Relaxed structures from a DFT study of the etch step (*O)3Si(OH) + HF(g) → (*O)2SiF(OH) + *OH (HF breaking the Si-O back bond) on α-quartz SiO2(10-10) with 7.6 vicinal silanols per nm²

They can include metastable forms, forms that only their symmetry keeps from distorting, and reference structures, such as a clean host or a free molecule. Many lattices were held, and may come from another functional. Learned potentials proposed many of the starting structures, and made any amorphous part.

A slab (1 F, 21 H, 70 O and 30 Si atoms), relaxed in r2SCAN+rVV10 with the first 50 atoms held:
122
Lattice="11.1211 0 0 0.9374 11.7659 0 0 0 25" pbc="T T F"
O 2.27 1.44 6
O 9.13 3.794 6
O 4.869 6.147 6
O 11.729 8.5 6
O 7.468 10.853 6
H 9.507 0.821 6.15
H 1.326 1.627 6.058
H 5.245 3.174 6.15
H 8.186 3.98 6.058
H 0.985 5.527 6.15
H 3.925 6.333 6.058
H 7.845 7.88 6.15
H 10.785 8.686 6.058
H 3.584 10.234 6.15
H 6.524 11.04 6.058
O 10.154 1.363 6.607
O 5.893 3.716 6.607
O 1.633 6.069 6.607
O 8.493 8.422 6.607
O 4.232 10.776 6.607
Si 2.844 0.477 7.166
Si 9.704 2.83 7.166
Si 5.443 5.183 7.166
Si 1.182 7.536 7.166
Si 8.042 9.889 7.166
O 4.239 1.069 7.729
O 11.099 3.422 7.729
O 6.838 5.776 7.729
O 2.577 8.129 7.729
O 9.437 10.482 7.729
O 1.736 0.404 8.335
O 8.596 2.757 8.335
O 4.335 5.111 8.335
O 11.195 7.464 8.335
O 6.935 9.817 8.335
O 6.589 1.14 8.897
O 2.328 3.493 8.897
O 9.188 5.846 8.897
O 4.928 8.199 8.897
O 11.788 10.553 8.897
Si 5.005 1.33 9.123
Si 0.744 3.684 9.123
Si 7.604 6.037 9.123
Si 3.343 8.39 9.123
Si 10.203 10.743 9.123
Si 8.002 1.723 9.425
Si 3.741 4.076 9.425
Si 10.601 6.429 9.425
Si 6.34 8.782 9.425
Si 2.079 11.135 9.425
O 9.012 0.485 9.649
O 4.747 2.838 9.641
O 0.487 5.191 9.654
O 7.34 7.541 9.653
O 3.076 9.891 9.653
O 0.222 2.632 10.229
O 7.056 4.982 10.207
O 2.823 7.327 10.224
O 9.566 9.681 10.165
O 4.457 0.303 10.256
O 0.968 0.158 10.818
O 7.793 2.496 10.82
O 3.622 4.866 10.831
O 10.376 7.219 10.808
O 6.102 9.583 10.811
Si 0.771 1.656 11.392
Si 7.551 3.992 11.376
Si 3.289 6.333 11.403
Si 9.858 8.649 11.366
Si 5.826 11.051 11.437
O 2.17 2.237 11.97
O 8.945 4.528 11.997
O 7.181 11.584 12.144
O 4.536 6.985 12.208
O 8.526 8.418 12.252
O 11.01 9.272 12.272
O 2.011 6.209 12.399
O 6.385 3.969 12.479
O 4.636 10.953 12.55
O 10.828 1.624 12.59
H 2.156 7.991 12.782
O 8.731 0.124 12.922
O 2.29 8.881 13.15
O 4.449 2.38 13.255
O 11.202 4.66 13.346
Si 7.197 0.246 13.376
Si 2.86 2.551 13.401
Si 9.61 4.872 13.43
Si 10.122 0.59 13.616
O 6.798 6.959 13.582
Si 5.226 7.308 13.646
Si 8.277 7.613 13.642
Si 0.835 9.477 13.557
Si 5.88 2.997 13.668
Si 1.53 5.291 13.665
O 6.892 1.76 13.849
O 9.341 6.411 13.8
O 2.56 4.072 13.86
O 11.983 11.058 13.856
O 5.123 8.867 14.071
Si 4.559 10.368 14.06
O 2.446 1.498 14.57
O 9.038 3.894 14.607
O 7.973 11.036 14.671
O 4.598 6.337 14.794
O 11.427 8.596 14.829
F 3.169 10.484 14.785
H 1.538 1.405 14.88
H 8.139 4.038 14.943
O 8.596 8.548 14.919
H 8.346 9.509 14.861
O 9.982 1.325 15.043
H 9.626 2.234 15.019
O 1.639 6.198 14.998
H 3.66 6.412 15.042
H 1.13 7.041 15.044
H 10.469 8.602 15.034
O 5.923 3.83 15.055
H 5.448 4.684 15.078
H 7.081 11.139 15.083
O 5.475 11.287 15.07
H 4.056 0.32 15.332

A slab (1 F, 21 H, 70 O and 30 Si atoms), relaxed in r2SCAN+rVV10 with the first 50 atoms held:
122
Lattice="11.1211 0 0 0.9374 11.7659 0 0 0 25" pbc="T T F"
O 2.27 1.44 6
O 9.13 3.794 6
O 4.869 6.147 6
O 11.729 8.5 6
O 7.468 10.853 6
H 9.507 0.821 6.15
H 1.326 1.627 6.058
H 5.245 3.174 6.15
H 8.186 3.98 6.058
H 0.985 5.527 6.15
H 3.925 6.333 6.058
H 7.845 7.88 6.15
H 10.785 8.686 6.058
H 3.584 10.234 6.15
H 6.524 11.04 6.058
O 10.154 1.363 6.607
O 5.893 3.716 6.607
O 1.633 6.069 6.607
O 8.493 8.422 6.607
O 4.232 10.776 6.607
Si 2.844 0.477 7.166
Si 9.704 2.83 7.166
Si 5.443 5.183 7.166
Si 1.182 7.536 7.166
Si 8.042 9.889 7.166
O 4.239 1.069 7.729
O 11.099 3.422 7.729
O 6.838 5.776 7.729
O 2.577 8.129 7.729
O 9.437 10.482 7.729
O 1.736 0.404 8.335
O 8.596 2.757 8.335
O 4.335 5.111 8.335
O 11.195 7.464 8.335
O 6.935 9.817 8.335
O 6.589 1.14 8.897
O 2.328 3.493 8.897
O 9.188 5.846 8.897
O 4.928 8.199 8.897
O 11.788 10.553 8.897
Si 5.005 1.33 9.123
Si 0.744 3.684 9.123
Si 7.604 6.037 9.123
Si 3.343 8.39 9.123
Si 10.203 10.743 9.123
Si 8.002 1.723 9.425
Si 3.741 4.076 9.425
Si 10.601 6.429 9.425
Si 6.34 8.782 9.425
Si 2.079 11.135 9.425
O 9.008 0.484 9.65
O 4.742 2.834 9.654
O 0.484 5.189 9.654
O 7.345 7.544 9.651
O 3.086 9.897 9.653
O 4.471 0.283 10.229
O 11.318 2.632 10.213
O 7.047 4.988 10.213
O 2.766 7.336 10.2
O 9.652 9.702 10.236
O 0.949 0.151 10.821
O 7.803 2.509 10.817
O 3.538 4.86 10.817
O 10.371 7.207 10.817
O 6.146 9.567 10.823
Si 0.634 1.63 11.394
Si 7.462 3.98 11.399
Si 3.173 6.328 11.39
Si 10.033 8.67 11.421
Si 5.911 11.059 11.397
O 7.289 11.62 12.039
O 1.98 2.186 12.108
O 4.478 6.922 12.135
O 8.778 4.542 12.151
O 11.368 9.2 12.163
O 10.51 1.539 12.413
O 6.186 3.863 12.382
O 1.908 6.188 12.379
O 8.792 8.56 12.446
O 4.751 11.007 12.521
O 2.696 9.407 13.075
O 6.848 6.948 13.279
O 4.305 2.287 13.404
O 11.121 4.641 13.385
Si 1.127 9.615 13.433
O 9.567 11.72 13.394
Si 7.045 0.214 13.457
Si 2.716 2.54 13.501
Si 9.534 4.889 13.537
Si 5.28 7.223 13.501
Si 4.102 10.004 13.601
Si 10.085 0.612 13.672
Si 5.759 2.967 13.661
Si 1.456 5.302 13.66
Si 8.272 7.643 13.688
O 6.816 1.76 13.839
O 0.964 11.175 13.82
O 2.497 4.086 13.88
O 9.317 6.434 13.927
O 5.086 8.775 13.924
O 7.371 11.03 14.641
O 2.151 1.568 14.695
O 9.014 3.899 14.732
O 4.742 6.256 14.706
O 0.695 8.713 14.721
H 2.688 0.015 14.912
O 10.248 1.484 15.026
H 1.218 1.654 14.967
H 9.794 2.354 15.045
O 5.909 3.838 15.011
H 8.087 3.958 15.017
H 5.474 4.719 15.025
O 1.593 6.198 14.993
H 3.816 6.327 14.991
H 1.185 7.093 14.953
O 8.17 8.475 15.05
H 7.88 9.404 15.005
O 3.939 10.841 15.002
H 6.514 11.251 15.023
H 1.058 9.073 15.557
H 2.989 10.18 16.079
F 2.312 9.742 16.608

A slab (1 F, 21 H, 70 O and 30 Si atoms), relaxed in r2SCAN+rVV10 with the first 50 atoms held:
122
Lattice="11.1211 0 0 0.9374 11.7659 0 0 0 25" pbc="T T F"
O 2.27 1.44 6
O 9.13 3.794 6
O 4.869 6.147 6
O 11.729 8.5 6
O 7.468 10.853 6
H 9.507 0.821 6.15
H 1.326 1.627 6.058
H 5.245 3.174 6.15
H 8.186 3.98 6.058
H 0.985 5.527 6.15
H 3.925 6.333 6.058
H 7.845 7.88 6.15
H 10.785 8.686 6.058
H 3.584 10.234 6.15
H 6.524 11.04 6.058
O 10.154 1.363 6.607
O 5.893 3.716 6.607
O 1.633 6.069 6.607
O 8.493 8.422 6.607
O 4.232 10.776 6.607
Si 2.844 0.477 7.166
Si 9.704 2.83 7.166
Si 5.443 5.183 7.166
Si 1.182 7.536 7.166
Si 8.042 9.889 7.166
O 4.239 1.069 7.729
O 11.099 3.422 7.729
O 6.838 5.776 7.729
O 2.577 8.129 7.729
O 9.437 10.482 7.729
O 1.736 0.404 8.335
O 8.596 2.757 8.335
O 4.335 5.111 8.335
O 11.195 7.464 8.335
O 6.935 9.817 8.335
O 6.589 1.14 8.897
O 2.328 3.493 8.897
O 9.188 5.846 8.897
O 4.928 8.199 8.897
O 11.788 10.553 8.897
Si 5.005 1.33 9.123
Si 0.744 3.684 9.123
Si 7.604 6.037 9.123
Si 3.343 8.39 9.123
Si 10.203 10.743 9.123
Si 8.002 1.723 9.425
Si 3.741 4.076 9.425
Si 10.601 6.429 9.425
Si 6.34 8.782 9.425
Si 2.079 11.135 9.425
O 9.006 0.482 9.655
O 4.745 2.835 9.651
O 0.484 5.189 9.652
O 7.344 7.542 9.656
O 3.084 9.896 9.651
O 4.461 0.287 10.225
O 11.313 2.633 10.215
O 7.036 4.984 10.207
O 2.806 7.347 10.239
O 9.63 9.688 10.2
O 0.949 0.154 10.818
O 7.796 2.503 10.818
O 3.533 4.854 10.82
O 10.403 7.211 10.818
O 6.137 9.573 10.821
Si 0.617 1.628 11.399
Si 7.457 3.977 11.393
Si 3.234 6.327 11.42
Si 10.077 8.689 11.382
Si 5.839 11.052 11.405
O 1.944 2.187 12.137
O 8.785 4.558 12.108
O 4.598 6.862 12.114
O 11.418 9.283 12.065
O 7.175 11.61 12.131
O 10.477 1.509 12.398
O 6.205 3.853 12.404
O 8.852 8.586 12.422
O 4.594 10.984 12.44
O 2.02 6.221 12.475
O 11.172 4.61 13.254
O 6.937 6.994 13.326
O 2.647 9.326 13.261
O 4.288 2.278 13.377
Si 1.065 9.598 13.447
O 9.516 11.717 13.402
Si 6.992 0.204 13.517
Si 2.7 2.52 13.526
Si 9.6 4.883 13.462
Si 5.355 7.255 13.484
Si 4.08 9.993 13.605
Si 10.042 0.605 13.669
Si 5.731 2.964 13.675
Si 1.472 5.291 13.692
Si 8.383 7.651 13.661
O 5.167 8.825 13.809
O 0.904 11.153 13.846
O 6.776 1.752 13.903
O 2.489 4.058 13.941
O 9.422 6.435 13.861
O 2.162 1.515 14.709
O 9.073 3.918 14.678
O 4.78 6.367 14.727
O 11.628 8.651 14.651
O 7.388 10.997 14.719
H 10.707 8.744 14.943
O 10.207 1.481 15.017
H 1.235 1.607 14.991
H 9.786 2.368 15.017
O 5.829 3.86 15.012
H 8.155 4.007 14.979
H 5.388 4.735 15.025
H 1.087 7.04 15.031
O 8.486 8.52 15.02
H 8.068 9.406 15.016
O 4.083 10.79 15.033
H 6.469 11.075 15.008
H 3.685 11.695 15.033
O 1.4 6.116 15.064
H 4.198 6.826 15.353
H 3.722 9.455 16.086
F 3.549 8.556 16.329

A slab (1 F, 21 H, 70 O and 30 Si atoms), relaxed in r2SCAN+rVV10 with the first 50 atoms held:
122
Lattice="11.1211 0 0 0.9374 11.7659 0 0 0 25" pbc="T T F"
O 2.27 1.44 6
O 9.13 3.794 6
O 4.869 6.147 6
O 11.729 8.5 6
O 7.468 10.853 6
H 9.507 0.821 6.15
H 1.326 1.627 6.058
H 5.245 3.174 6.15
H 8.186 3.98 6.058
H 0.985 5.527 6.15
H 3.925 6.333 6.058
H 7.845 7.88 6.15
H 10.785 8.686 6.058
H 3.584 10.234 6.15
H 6.524 11.04 6.058
O 10.154 1.363 6.607
O 5.893 3.716 6.607
O 1.633 6.069 6.607
O 8.493 8.422 6.607
O 4.232 10.776 6.607
Si 2.844 0.477 7.166
Si 9.704 2.83 7.166
Si 5.443 5.183 7.166
Si 1.182 7.536 7.166
Si 8.042 9.889 7.166
O 4.239 1.069 7.729
O 11.099 3.422 7.729
O 6.838 5.776 7.729
O 2.577 8.129 7.729
O 9.437 10.482 7.729
O 1.736 0.404 8.335
O 8.596 2.757 8.335
O 4.335 5.111 8.335
O 11.195 7.464 8.335
O 6.935 9.817 8.335
O 6.589 1.14 8.897
O 2.328 3.493 8.897
O 9.188 5.846 8.897
O 4.928 8.199 8.897
O 11.788 10.553 8.897
Si 5.005 1.33 9.123
Si 0.744 3.684 9.123
Si 7.604 6.037 9.123
Si 3.343 8.39 9.123
Si 10.203 10.743 9.123
Si 8.002 1.723 9.425
Si 3.741 4.076 9.425
Si 10.601 6.429 9.425
Si 6.34 8.782 9.425
Si 2.079 11.135 9.425
O 9.005 0.482 9.654
O 4.744 2.835 9.653
O 0.484 5.189 9.652
O 7.347 7.543 9.654
O 3.082 9.896 9.651
O 4.452 0.283 10.217
O 11.311 2.634 10.215
O 7.007 4.982 10.19
O 2.805 7.349 10.239
O 9.668 9.698 10.229
O 0.939 0.153 10.819
O 7.789 2.507 10.816
O 3.535 4.859 10.82
O 10.412 7.213 10.82
O 6.148 9.57 10.818
Si 0.596 1.624 11.402
Si 7.414 3.975 11.38
Si 3.235 6.331 11.42
Si 10.079 8.681 11.407
Si 5.808 11.039 11.402
O 8.722 4.589 12.099
O 4.587 6.879 12.128
O 7.127 11.612 12.149
O 1.91 2.185 12.161
O 11.403 9.223 12.172
O 10.439 1.502 12.382
O 6.16 3.836 12.383
O 8.817 8.576 12.402
O 4.542 10.924 12.395
O 2.003 6.224 12.461
O 11.123 4.586 13.168
O 4.251 2.298 13.411
Si 9.564 4.893 13.435
O 6.926 6.991 13.37
O 2.644 9.37 13.399
O 9.471 11.719 13.406
Si 6.943 0.198 13.534
Si 2.663 2.533 13.548
Si 5.339 7.26 13.507
Si 1.062 9.628 13.522
Si 1.407 5.274 13.634
Si 9.988 0.625 13.666
Si 5.707 2.968 13.678
Si 8.375 7.66 13.664
Si 4.107 10.03 13.676
O 9.433 6.451 13.845
O 6.745 1.753 13.907
O 2.444 4.08 13.939
O 5.16 8.823 13.852
O 11.973 11.18 13.875
O 2.123 1.56 14.746
O 9.038 3.948 14.664
O 4.762 6.345 14.728
O 7.341 10.997 14.738
O 11.653 8.713 14.791
H 0.755 6.955 14.91
H 2.875 0.029 15.027
O 10.145 1.515 15.005
H 1.19 1.616 15.011
H 9.726 2.403 15
O 5.846 3.881 15.001
H 8.114 4.03 14.953
H 5.398 4.754 15.016
O 1.223 6.106 15
O 8.516 8.543 15.012
H 8.065 9.415 15.022
O 4.261 10.921 15.013
H 6.406 11.05 14.999
H 10.723 8.82 15.061
H 4.094 6.759 15.303
H 2.174 8.144 15.857
F 3.072 8.099 16.115
